{"compound": "Li4BeO3", "space_group": "Cc, monoclinic", "method": "HSE", "calculated band gap [eV]": 6.34}
{"compound": "Mg4Pd5Ag", "space_group": "P4/mmm, tetragonal", "method": "r²SCAN", "calculated band gap [eV]": 0.00}
{"compound": "Sc6MgCu5", "space_group": "Cmmm, orthorhombic", "method": "r²SCAN", "calculated band gap [eV]": 0.00}
{"compound": "K2La2US6", "space_group": "C2/m", "method": "HSE", "calculated band gap [eV]": 2.81}
{"compound": "Ag(PF6)2", "space_group": "P-1, triclinic", "method": "HSE", "calculated band gap [eV]": 2.92}
{"compound": "Mn6O7F5", "space_group": "P1, triclinic", "method": "HSE", "calculated band gap [eV]": 2.98}
{"compound": "Ra2ScAmO6", "space_group": "Fm-3m", "method": "HSE", "calculated band gap [eV]": 2.89}
{"compound": "zinc-blende cobaltous oxide", "space_group": "F-43m, cubic", "method": "HSE", "calculated band gap [eV]": 2.36}
{"compound": "Ni9Ga2Ge", "space_group": "P4/mmm, tetragonal", "method": "r²SCAN", "calculated band gap [eV]": 0.00}
{"compound": "AuPuI6", "space_group": "P-1, triclinic", "method": "r2SCAN+rVV10", "calculated band gap [eV]": 0.58}
{"compound": "K2NaPuF6", "space_group": "P21/c, monoclinic", "method": "HSE", "calculated band gap [eV]": 3.93}
{"compound": "KNO", "space_group": "C2/m, monoclinic", "method": "r²SCAN", "calculated band gap [eV]": 2.80}
{"compound": "ordered MnAs0.25P0.75", "space_group": "Pmm2, orthorhombic", "method": "HSE", "calculated band gap [eV]": 0.00}
{"compound": "RbTlCdF4", "space_group": "I4mm, tetragonal", "method": "HSE", "calculated band gap [eV]": 5.26}
{"compound": "NaVO(AsO4)", "space_group": "P21/c, monoclinic", "method": "HSE", "calculated band gap [eV]": 3.20}
{"compound": "SbBrO2F6", "space_group": "P2/c, monoclinic", "method": "HSE", "calculated band gap [eV]": 3.75}